{"formula": "O vacancy with added H and F near the interface of amorphous Al2O3 on β-Ga2O3(-201)", "case": "site 1.1 Å deep in the β-Ga2O3 layer from interface 1", "xc": "HISS", "remark": "one site in one model; its depth differs with its charge; not checked against measurements", "passivation reaction energy (negative if exothermic) exchanging atoms with H2 molecules and F2 molecules (Fermi level at mid-gap of β-Ga2O3) [eV]": -5.77, "passivation reaction energy (negative if exothermic) from HF (Fermi level at mid-gap of β-Ga2O3) [eV]": -2.73}